DFT results

[harmonic transition-state theory on rev-vdW-DF2] reaction Ni(tmeda)Cl2* + SiH3* → Ni(tmeda)Cl* + SiH3Cl* on Ni/Si-terminated NiSi(010) (axes b < a < c), tmeda: tetramethylethylenediamine (remark: this method missed its lab check on barriers; a pose with a barely broken bond is lower; the path may rise further; only an estimate, as no saddle converged): log10 of the forward rate constant in s⁻¹ (200 °C, per site at unit coverages) = 9.5, log10 of the forward rate constant in s⁻¹ (300 °C, per site at unit coverages) = 10.0, log10 of the forward rate constant in s⁻¹ (400 °C, per site at unit coverages) = 10.3
[harmonic transition-state theory on optB88-vdW//rev-vdW-DF2] RhCl(PF3)2(a) → RhCl(PF3)(a) + PF3(a) on oxygen-precovered rhodium (111) at 5.1 O nm⁻², 1.57 nm² cell (remark: the same calculation in rev-vdW-DF2 missed its lab check on clean surfaces' barriers; the barrier may be too high, as the path starts above the reactants' lowest state; may be too fast, as any rise to the separated fragments isn't counted): log10 of the forward rate constant in s⁻¹ (200 °C) = 5.4, log10 of the forward rate constant in s⁻¹ (300 °C) = 6.6, log10 of the forward rate constant in s⁻¹ (400 °C) = 7.5, log10 of the reaction probability per collision from the gas (300 °C, if the layer doesn't block it) = 0.0
[harmonic transition-state theory on r²SCAN+rVV10//rev-vdW-DF2] reaction Ru(CH2CHCHCH2)(PhEt)* → Ru(CH2CHCHCH2)* + PhEt* on Ru(0001) precovered with 1.3 PhEt per nm², 1.59 nm² cell, PhEt: ethylbenzene (remark: the same calculation in rev-vdW-DF2 missed its lab check on clean surfaces' barriers; an adsorbate's ring lies on the surface, and has nearly left its metal; an earlier saddle may be higher; may be too fast, as any rise to the separated fragments isn't counted): log10 of the forward rate constant in s⁻¹ (200 °C) = 11.1, log10 of the forward rate constant in s⁻¹ (300 °C) = 11.4, log10 of the forward rate constant in s⁻¹ (400 °C) = 11.6
[harmonic transition-state theory on optB88-vdW//rev-vdW-DF2] reaction Mo(CH2CHCH2)Cp(CO)2* → Mo(CH2CHCH2)Cp(CO)* + CO* on Mo(110) precovered with 9.1 NH per nm², 1.75 nm² cell (remark: the same calculation in rev-vdW-DF2 missed its lab check on clean surfaces' barriers; the layer has a lower arrangement that the search missed; may be too fast, as any rise to the separated fragments isn't counted): log10 of the forward rate constant in s⁻¹ (200 °C) = 2.0, log10 of the forward rate constant in s⁻¹ (300 °C) = 4.0, log10 of the forward rate constant in s⁻¹ (400 °C) = 5.5, log10 of the reaction probability per collision from the gas (300 °C, if the layer doesn't block it) = 0.0
[harmonic transition-state theory on optB88-vdW//rev-vdW-DF2] reaction AlH3(N(CH3)3)* → AlH2(N(CH3)3)* + H* on Al/Ni-terminated NiAl(110) precovered with 3.0 Me-amd per nm², 1.64 nm² cell, Me-amd: N,N'-dimethylacetamidinate (remark: the same calculation in rev-vdW-DF2 missed its lab check on clean surfaces' barriers; getting through the layer probably has a higher barrier; may be too fast, as any rise to the separated fragments isn't counted): log10 of the forward rate constant in s⁻¹ (200 °C) = 5.9, log10 of the forward rate constant in s⁻¹ (300 °C) = 6.6, log10 of the forward rate constant in s⁻¹ (400 °C) = 7.0, log10 of the reaction probability per collision from the gas (300 °C, if the layer doesn't block it) = -4.7
[harmonic transition-state theory on optB88-vdW//rev-vdW-DF2] cleavage of CH2NH2* into CH2NH* and H* on Al/Cu-terminated η2-CuAl(001) (setting with b shortest and a longest) (remark: the same calculation in rev-vdW-DF2 missed its lab check on barriers): log10 of the forward rate constant in s⁻¹ (200 °C) = 3.7, log10 of the forward rate constant in s⁻¹ (300 °C) = 5.4, log10 of the forward rate constant in s⁻¹ (400 °C) = 6.6, log10 of the backward rate constant in s⁻¹ (300 °C, per site at unit coverages) = 4.6
[harmonic transition-state theory on RPBE//rev-vdW-DF2] SiH2I2* → SiHI2* + H* step on Co/Si-terminated CoSi(100) carrying 3.2 preadsorbed N,N'-dimethylacetamidinate (Me-amd) ligands per nm², 1.56 nm² cell, Me-amd: N,N'-dimethylacetamidinate (remark: it may split as it lands; the layer has a lower arrangement that the search missed; the barrier may be too low, as DFT didn't follow the whole path; the reactant is unbound in this method, so this means little): log10 of the forward rate constant in s⁻¹ (200 °C) = -9.9, log10 of the forward rate constant in s⁻¹ (300 °C) = -6.0, log10 of the forward rate constant in s⁻¹ (400 °C) = -3.3
[harmonic transition-state theory on RPBE//rev-vdW-DF2] reaction TiCpCl2* → TiCpCl* + Cl* on Si/Ti-terminated C54-TiSi2(131) (axes a < b < c): log10 of the forward rate constant in s⁻¹ (200 °C) = 7.3, log10 of the forward rate constant in s⁻¹ (300 °C) = 8.3, log10 of the forward rate constant in s⁻¹ (400 °C) = 9.0, log10 of the backward rate constant in s⁻¹ (300 °C, per site at unit coverages) = 5.3
[harmonic transition-state theory on rev-vdW-DF2] decomposition of SiH3CH3* to SiH2CH3* + H* over silicon-terminated CoSi2(111) with preadsorbed chlorine (9.9 atoms/nm²), 1.12 nm² cell (remark: this method missed its lab check on clean surfaces' barriers; the surface itself rearranges; the layer has a lower arrangement that the search missed; the layer rearranges into a higher form than its reference, and a lower one may exist; may include a further rebuilding of the surface): log10 of the forward rate constant in s⁻¹ (200 °C) = -13.1, log10 of the forward rate constant in s⁻¹ (300 °C) = -8.9, log10 of the forward rate constant in s⁻¹ (400 °C) = -6.0
[harmonic transition-state theory on rev-vdW-DF2] the reaction HfHCpN* → HfHN* + (Cp)* on Hf/N-terminated HfN(100) (remark: this method missed its lab check on barriers; DFT didn't follow the whole path): log10 of the forward rate constant in s⁻¹ (200 °C) = -2.7, log10 of the forward rate constant in s⁻¹ (300 °C) = 0.0, log10 of the forward rate constant in s⁻¹ (400 °C) = 2.0, log10 of the backward rate constant in s⁻¹ (300 °C, per site at unit coverages) = 7.1
[harmonic transition-state theory on rev-vdW-DF2] the reaction Al(CH3)2(Cp)* → Al(CH3)2* + (Cp)* on Al-terminated Ni2Al3(10-11) (remark: this method missed its lab check on barriers; an adsorbate's ring lies on the surface, and has nearly left its metal): log10 of the forward rate constant in s⁻¹ (200 °C) = 13.0, log10 of the forward rate constant in s⁻¹ (300 °C) = 13.1, log10 of the forward rate constant in s⁻¹ (400 °C) = 13.1
[harmonic transition-state theory on r²SCAN+rVV10//rev-vdW-DF2] the reaction SiClI2* → SiI2* + Cl* on Si-terminated HfSi(210) (axes b < c < a) (remark: the same calculation in rev-vdW-DF2 missed its lab check on barriers; only an estimate, as no saddle converged): log10 of the forward rate constant in s⁻¹ (200 °C) = 10.1, log10 of the forward rate constant in s⁻¹ (300 °C) = 10.5, log10 of the forward rate constant in s⁻¹ (400 °C) = 10.8, log10 of the backward rate constant in s⁻¹ (300 °C, per site at unit coverages) = 5.9
[harmonic transition-state theory on rev-vdW-DF2] dissociation of adsorbed IrCl(CO)3 into adsorbed Ir(CO)3 and Cl on CO-precovered Ir(111) (5.8 CO per nm²), 1.03 nm² cell (remark: this method missed its lab check on clean surfaces' barriers; the layer rearranges into a higher form than its reference, and a lower one may exist; may be too fast, as any rise to the separated fragments isn't counted): log10 of the forward rate constant in s⁻¹ (200 °C) = 10.2, log10 of the forward rate constant in s⁻¹ (300 °C) = 10.6, log10 of the forward rate constant in s⁻¹ (400 °C) = 10.9, log10 of the reaction probability per collision from the gas (300 °C, if the layer doesn't block it) = 0.0
[harmonic transition-state theory on rev-vdW-DF2] reaction WOCl4* + Si* → WOCl3* + SiCl* on Si-terminated tetragonal WSi2(112) precovered with 14.5 Si per nm², 1.24 nm² cell (remark: this method missed its lab check on clean surfaces' barriers; the surface itself rearranges; the layer rearranges into a lower form than its reference; the search may have missed a lower arrangement of the layer; only an estimate, as no saddle converged): log10 of the forward rate constant in s⁻¹ (200 °C, per site at unit coverages) = 4.5, log10 of the forward rate constant in s⁻¹ (300 °C, per site at unit coverages) = 6.1, log10 of the forward rate constant in s⁻¹ (400 °C, per site at unit coverages) = 7.2, log10 of the backward rate constant in s⁻¹ (300 °C, per site at unit coverages) = -3.6
[harmonic transition-state theory on rev-vdW-DF2] surface reaction Al(C2H5)3Cl* + ZrCl3* → Al(C2H5)2Cl* + Zr(C2H5)Cl3* on Al-terminated D0_23-ZrAl3(110) (remark: this method missed its lab check on barriers; the saddle is only one stage's, and another may be higher; DFT didn't follow the whole path): log10 of the forward rate constant in s⁻¹ (200 °C, per site at unit coverages) = 8.2, log10 of the forward rate constant in s⁻¹ (300 °C, per site at unit coverages) = 8.8, log10 of the forward rate constant in s⁻¹ (400 °C, per site at unit coverages) = 9.2, log10 of the backward rate constant in s⁻¹ (300 °C, per site at unit coverages) = 0.7
[harmonic transition-state theory on optB88-vdW//rev-vdW-DF2] reaction Al(C2H5)3* → Al(C2H5)2* + C2H5* on Al-terminated γ-TiAl(110) precovered with 17.5 Al per nm², 1.37 nm² cell (remark: the same calculation in rev-vdW-DF2 missed its lab check on clean surfaces' barriers; no saddle was found on the path; may be too fast, as any rise to the separated fragments isn't counted): log10 of the forward rate constant in s⁻¹ (200 °C) = 11.8, log10 of the forward rate constant in s⁻¹ (300 °C) = 12.1, log10 of the forward rate constant in s⁻¹ (400 °C) = 12.2, log10 of the reaction probability per collision from the gas (300 °C) = 0.0